Simulation summary

compound; system; functional; remark; cluster binding energy per atom with respect to atoms in vacuum (> 0 if bound) [eV]
a 6-atom Sn cluster on Si(111), with one CH3 on each top Si atom; lowest form found, unreacted with the surface; rev-vdW-DF2; "the same calculation in r2SCAN+rVV10 missed its lab check; the program warned about an electronic state"; 2.73